First-principles data

| Compound | Symmetry | System | Theory | Remark | net spin moment [μB per atom] | lab value |
|---|---|---|---|---|---|---|
| (110) tetragonal intermetallic FeCo<sub>2</sub>Zn surface | P4/mmm | film 6.1 angstroms in thickness | DFT (PBE) | - | 1.4 | - |
| Fe3Co | Cmmm | (010) surface, 4.0 Å film | DFT (LDA) | - | 2.5 | - |
| VSe2 | P-3m1 | - | DFT (PBEsol) | - | 0.0 | - |
| FeSb<sub>2</sub> (iron antimonide) | - | thin film exposing the (010) face, approximately 13 Å thick, with As on the outermost Sb sites | DFT (PBE) | - | 0.3 | - |
| NiAs-type CrTe | P6<sub>3</sub>/mmc | - | hybrid DFT (HSE06) | - | 2.0 | saturation moment per atom 1.2 μB (hexagonal pyrrhotite structure, 0 K) |
| (11-20) trigonal intermetallic CoPdNi surface | P3m1 | film 6.6 angstroms in thickness | DFT (PBE) | - | 1.0 | - |
| monoclinic H<sub>4</sub>FeMnO<sub>4</sub> | P2/m | freestanding sheet, N = 2 layers | hybrid DFT (HSE06) | not the ground state | 0.9 | - |
| (110) tetragonal intermetallic FeCu surface | P4/mmm | film 3.5 angstroms in thickness | DFT (PBEsol) | - | 1.4 | - |
| tetragonal LiLaVO<sub>4</sub> (lithium lanthanum vanadium oxide) | P4/nmm | (100) surface, film 3.8 angstroms in thickness | DFT (r2SCAN) | - | 0.1 | - |
| PtNiGeSi | - | (110) film, about 7 Å thick ({110} on the underlying tetragonal axes), with V for the outermost Ge | DFT (PBEsol) | - | 0.2 | - |
| Cu2SeSO8 | Amm2, no. 38 | - | DFT (PBE) | - | 0.2 | - |
| (100) tetragonal intermetallic CaMnBi<sub>2</sub> surface | P4/nmm | film 6.8 angstroms in thickness | DFT (PBE) | not the ground state | 0.6 | - |